Computed values

Ca1 Mg2 Sb2 (No. 164) ((0001) in-plane biaxial strain of -0.75%) was studied in GGA-PBEsol (remark: without LO-TO splitting), where its highest optical phonon frequency at Γ equals 246 cm⁻¹. Ag1 Al3 (No. 12) (P$\bar{1}$ before relaxation) was studied in PBE+D3(BJ) (remark: doubtful: it includes the strain energy of another functional's geometry), where its E$_{form}$ equals 0.00 eV atom⁻¹. Within LDA, GaN5O14 (I-4) (at 4.5 GPa) is found to have a theoretical bandgap energy of 1.97 eV. Mo1 S4 W1 (No. 187) (uniaxial strain ∥ [0001]: +0.5%) was studied in GFN1-xTB (tight binding) (remark: doubtful: it relaxed to a cell whose proportions differ from the given one's by over 8%), where its volume per atom equals 17.4 Å³/atom. Within GW (G0W0 from PBE), Al5 In1 P6 (No. 8) is found to have a theoretical minimum direct energy gap of 2.684 eV. Within SevenNet-l3i5 (machine-learned potential), Ge1 Sn1 (No. 186) is found to have a volume per atom of 29.1 Å³/atom. Within PET-OMat-S (machine-learned potential), Fe4 Ni2 Pt1 (No. 166) is found to have a lowest zone-center optical phonon frequency (negative if imaginary) of 88.68 cm⁻¹. Within PET-OMat-S (machine-learned potential), Mo2 Ni2 W1 (No. 12) (uniaxial strain ∥ [100]: -2%) is found to have a volume per atom of 13.8 Å³/atom. O4 Sc1 Ta1 (No. 115) (at 4.5 gigapascals) was studied in GW (G0W0 from PBE), where its theoretical minimum direct energy gap equals 4.440 eV. Cs2 Nb1 O6 Ta1 (No. 25) ((001) in-plane biaxial strain of -1.2%) was studied in GGA-PBEsol, where its theoretical bandgap energy equals 1.87 eV. Within GGA-PBE, Al2 S1 Se1 (No. 160) is found to have a directional harmonic mean hole mass ⟨1/m$_h$*⟩⁻¹ of 0.508 m_0. Within GGA-PBE, Sn2Si5 (R3m) is found to have a volume per atom of 24.5 Å³/atom.